Calculated properties

crystal; space group; theory; result
Y8RhAu2; C2/m; r²SCAN; Fermi-level DOS including spin-orbit effects 0.64 per eV per atom
LaPt3Al5; Pnma; r²SCAN; "Fermi-level DOS including spin-orbit effects 0.35 per eV per atom; binding energy per atom relative to free atoms (SOC included) 5.25 eV atom⁻¹"
PtCuAl; C2/m; r²SCAN; "Fermi-level DOS including spin-orbit effects 0.35 per eV per atom; binding energy per atom relative to free atoms (SOC included) 4.88 eV atom⁻¹"
Pa2RhC2; I4/mmm; r²SCAN; Fermi-level DOS including spin-orbit effects 0.50 per eV per atom
Sc4BiSe2; Cmcm; r²SCAN; Fermi-level DOS including spin-orbit effects 0.56 per eV per atom
BaRhAuSb2; P4/nmm; r²SCAN+rVV10; Fermi-level DOS including spin-orbit effects 0.40 per eV per atom
Pt2AuB2; I4/mmm; r²SCAN; Fermi-level DOS including spin-orbit effects 0.23 per eV per atom
PdAuTe3; P21/m; r²SCAN+rVV10; Fermi-level DOS including spin-orbit effects 0.36 per eV per atom
FeGeIrO6; P-31c; r²SCAN+U; Fermi-level DOS including spin-orbit effects 0.12 per eV per atom
SrIr2Si2; P4/nmm; r²SCAN; Fermi-level DOS including spin-orbit effects 0.44 per eV per atom
SrSb3; C2/m; r²SCAN+rVV10; Fermi-level DOS including spin-orbit effects 0.15 per eV per atom
FeCo3Pt4; Pmma; r²SCAN; "Fermi-level DOS including spin-orbit effects 0.47 per eV per atom; binding energy per atom relative to free atoms (SOC included) 5.08 eV atom⁻¹"
Y2CoAu; Amm2; r²SCAN; Fermi-level DOS including spin-orbit effects 0.67 per eV per atom
Ti2WRh9; R3m; r²SCAN; "Fermi-level DOS including spin-orbit effects 0.64 per eV per atom; binding energy per atom relative to free atoms (SOC included) 5.89 eV atom⁻¹"
ScIrPtIn; I-4m2; r²SCAN; Fermi-level DOS including spin-orbit effects 0.25 per eV per atom
Li2UZr2Se6; C2/m; r²SCAN; Fermi-level DOS including spin-orbit effects 0.34 per eV per atom
Sc4W2Al3C3; C2/c; r²SCAN; "Fermi-level DOS including spin-orbit effects 0.40 per eV per atom; binding energy per atom relative to free atoms (SOC included) 5.94 eV atom⁻¹"
Ca8Bi3Sb3; C2; r²SCAN+rVV10; Fermi-level DOS including spin-orbit effects 0.43 per eV per atom
HfRuP; Pnma; r²SCAN; "Fermi-level DOS including spin-orbit effects 0.59 per eV per atom; binding energy per atom relative to free atoms (SOC included) 6.33 eV atom⁻¹"
KCuPuCl6; P-1; r²SCAN+U+rVV10; Fermi-level DOS including spin-orbit effects 0.56 per eV per atom
MgIrAuIn; P4mm; r²SCAN; Fermi-level DOS including spin-orbit effects 0.28 per eV per atom
Zr2WB6; P6/mmm; r²SCAN; "Fermi-level DOS including spin-orbit effects 0.27 per eV per atom; binding energy per atom relative to free atoms (SOC included) 6.94 eV atom⁻¹"
Ni2IrTe6; P-31m; r²SCAN+rVV10; Fermi-level DOS including spin-orbit effects 0.37 per eV per atom
V2WRh9; R-3m; r²SCAN; "Fermi-level DOS including spin-orbit effects 0.57 per eV per atom; binding energy per atom relative to free atoms (SOC included) 5.72 eV atom⁻¹"
RbAg2IrBr8; P-1; r²SCAN+rVV10; Fermi-level DOS including spin-orbit effects 0.68 per eV per atom
Cu6AuIn; P-6m2; r²SCAN; Fermi-level DOS including spin-orbit effects 0.25 per eV per atom
ZrPd2Pt; Cmcm; r²SCAN; Fermi-level DOS including spin-orbit effects 0.28 per eV per atom
Zr2CuBi3; P-4m2; r²SCAN; Fermi-level DOS including spin-orbit effects 0.72 per eV per atom
HfV2; I4/mmm; r²SCAN; "Fermi-level DOS including spin-orbit effects 0.90 per eV per atom; binding energy per atom relative to free atoms (SOC included) 5.09 eV atom⁻¹"
La2RhIrSn4; Amm2; r²SCAN; Fermi-level DOS including spin-orbit effects 0.44 per eV per atom
CoIr8; I4/mmm; r²SCAN; "Fermi-level DOS including spin-orbit effects 0.92 per eV per atom; binding energy per atom relative to free atoms (SOC included) 6.18 eV atom⁻¹"
Nb3W2Mo; Cmmm; r²SCAN; Fermi-level DOS including spin-orbit effects 0.55 per eV per atom